## Be3Se2S (Cmc21), temperature: 300
DFT-r2SCAN results
lattice thermal conductivity in its best direction at 300 K by the Boltzmann equation in r2SCAN: 46.44 W/(m K)
mean lattice thermal conductivity with one isotope of each element at 300 K by the Boltzmann equation in r2SCAN: 54.61 W/(m K)
share of the heat-carrying phonons' scattering that is by four-phonon collisions at 300 K by the Boltzmann equation in r2SCAN: 3.4 %
free path beyond which half of the heat is carried at 300 K by the Boltzmann equation in r2SCAN: 275.0 nm
lattice thermal conductivity along a at 300 K by the Boltzmann equation in r2SCAN: 42.31 W/(m K)
lattice thermal conductivity along b at 300 K by the Boltzmann equation in r2SCAN: 44.12 W/(m K)

## trigonal Al2WSiON4 (#156)
r2SCAN+rVV10 results
bulk modulus: 138 GPa

## Zn2GeSe4 (I-42m), temperature: 900, bands: hse06, carriers: electrons, doping: 19
perturbation theory (r2SCAN) results
electronic permittivity, as AMSET was given it: 6.7

## monoclinic Cu21OTe16 (#6)
DFT-r2SCAN results
density: 7.14 g/cm³
energy above competing phases: 37 meV/atom
cohesive energy: 3.27 eV/atom
states at Fermi level: 0.37 per eV per atom

## hexagonal Li4B3C5 (#187)
DFT-r2SCAN results
calculated band gap: 0.0 eV

## tetragonal PbCu2O2 (#142), temperature: 300
Boltzmann equation in PET-MAD, on a structure that the potential relaxed and DFT didn't results
share of the lattice thermal conductivity that is tunnelling between modes at 300 K by the Boltzmann equation in a learned potential: 32.14 %
share of the heat-carrying phonons' scattering that is by four-phonon collisions at 300 K by the Boltzmann equation in a learned potential: 17.4 %
free path beyond which half of the heat is carried at 300 K by the Boltzmann equation in a learned potential: 10.8 nm
lattice thermal conductivity along a at 300 K by the Boltzmann equation in a learned potential: 0.73 W/(m K)
lattice thermal conductivity along b at 300 K by the Boltzmann equation in a learned potential: 0.73 W/(m K)
lattice thermal conductivity along c at 300 K by the Boltzmann equation in a learned potential: 0.56 W/(m K)

## LiCaTiTaO6 (R3)
DFT-HSE06 results
calculated least direct gap: 4.79 eV
calculated band gap with spin-orbit coupling: 4.69 eV

## TaBeB (I-4m2)
DFT-r2SCAN results
density: 11.25 g/cm³
energy above competing phases: 22 meV/atom
cohesive energy: 6.69 eV/atom
states at Fermi level: 0.07 per eV per atom